DFT results

- Sc2Ga2AlN5 [C2/m]: DFT-LDA calculated widest gap near the Fermi level 1.421 eV, calculated gap between filled and empty levels 1.421 eV
- beryllium diphosphide [C2/c, no. 15]: DD-r²SCANH calculated widest gap near the Fermi level 1.653 eV, calculated gap between filled and empty levels 1.653 eV
- Ga$_5$AlP$_2$Sb$_4$ [P1, no. 1], neutral gallium-site vacancy (V$_{Ga}$) (site 2 of 3), 24 atoms per supercell: GGA-PBEsol calculated widest gap near the Fermi level 0.257 eV, calculated gap between filled and empty levels 0.000 eV
- BTO [Pm, no. 6], neutral barium-site vacancy (V$_{Ba}$), 30 atoms per supercell: GGA-PBEsol (remark: doubtful: the moment doesn't fit the electron count, so bands are partly filled on this k-mesh) calculated widest gap near the Fermi level 2.030 eV, calculated gap between filled and empty levels 0.000 eV [experiment: BaTiO3 (P4mm): band gap = 3.3 eV (n-type)]